Relaxed structures from a DFT study of a free-standing 1.28 nm diameter [110] nanowire of HfN (Fm-3m); 36 atoms per repeat

They can include metastable forms, forms that only their symmetry keeps from distorting, and reference structures, such as a clean host or a free molecule. Many lattices were held, and may come from another functional.

A wire (18 Hf and 18 N atoms), relaxed in PBEsol:
36
Lattice="3.1866 0 0 0 23 0 0 -11.5 19.9186" pbc="T F F"
Hf 0 4.452 4.276
Hf 1.593 7.171 4.324
N 1.593 3.412 5.386
N 0 6.251 5.448
N 1.593 8.88 5.532
Hf 1.593 5.312 6.721
Hf 1.593 10.589 6.741
Hf 0 2.676 6.759
Hf 0 8.011 6.762
N 1.593 1.672 7.933
N 0 4.375 8.037
N 0 9.835 7.984
N 1.593 7.072 8.09
Hf 0 0.79 9.33
Hf 1.593 3.496 9.334
Hf 1.593 8.949 9.293
Hf 0 11.541 9.287
Hf 0 6.164 9.374
N 1.593 0.045 10.362
N 0 2.509 10.597
N 0 8.021 10.616
N 1.593 10.842 10.639
N 1.593 5.254 10.66
Hf 0 9.792 11.791
Hf 0 4.372 11.907
Hf 1.593 7.091 11.876
Hf 1.593 1.277 11.994
N 1.593 9.021 13.129
N 0 0.932 13.214
N 1.593 3.45 13.212
N 0 6.23 13.228
Hf 0 2.636 14.363
Hf 0 7.997 14.425
Hf 1.593 5.323 14.854
N 1.593 7.272 15.473
N 0 4.288 15.586

A wire (18 Hf and 18 N atoms), relaxed in r2SCAN:
36
Lattice="3.1866 0 0 0 23 0 0 -11.5 19.9186" pbc="T F F"
Hf 0 4.469 4.231
Hf 1.593 7.182 4.269
N 1.593 3.39 5.376
N 0 6.269 5.426
N 1.593 8.898 5.507
Hf 0 2.663 6.733
Hf 1.593 5.318 6.689
Hf 0 8.039 6.724
Hf 1.593 10.639 6.711
N 1.593 1.675 7.934
N 0 4.367 8.016
N 0 9.853 7.96
N 1.593 7.086 8.069
Hf 1.593 3.504 9.336
Hf 1.593 8.978 9.276
Hf 0 11.579 9.254
Hf 0 0.765 9.356
Hf 0 6.172 9.362
N 1.593 0.044 10.382
N 0 2.507 10.595
N 0 8.046 10.614
N 1.593 5.243 10.674
N 1.593 10.861 10.655
Hf 0 9.822 11.793
Hf 1.593 7.086 11.867
Hf 1.593 1.277 12.042
Hf 0 4.339 11.955
N 1.593 9.019 13.124
N 0 0.919 13.229
N 1.593 3.455 13.205
N 0 6.232 13.228
Hf 0 2.514 14.536
Hf 0 7.981 14.455
Hf 1.593 5.279 14.87
N 1.593 7.255 15.478
N 0 4.278 15.602

A wire (18 Hf and 18 N atoms, net moment 0.7 μB), relaxed in r2SCAN:
36
Lattice="3.1866 0 0 0 23 0 0 -11.5 19.9186" pbc="T F F"
Hf 0 4.417 4.218
Hf 1.593 7.21 4.256
N 1.593 3.407 5.392
N 0 6.262 5.414
N 1.593 8.889 5.519
Hf 0 2.663 6.736
Hf 1.593 5.328 6.68
Hf 0 8.039 6.722
Hf 1.593 10.64 6.682
N 1.593 1.68 7.939
N 0 4.358 8.011
N 0 9.865 7.959
N 1.593 7.09 8.064
Hf 1.593 3.51 9.35
Hf 1.593 8.984 9.264
Hf 0 11.608 9.3
Hf 0 0.763 9.353
Hf 0 6.168 9.369
N 1.593 0.04 10.376
N 0 2.504 10.59
N 0 8.054 10.623
N 1.593 10.839 10.645
N 1.593 5.24 10.675
Hf 0 9.82 11.794
Hf 1.593 7.07 11.866
Hf 1.593 1.266 12.039
Hf 0 4.339 11.956
N 1.593 9.013 13.122
N 0 0.918 13.221
N 1.593 3.432 13.237
N 0 6.238 13.228
Hf 0 2.529 14.515
Hf 0 7.985 14.456
Hf 1.593 5.284 14.881
N 1.593 7.263 15.48
N 0 4.287 15.603
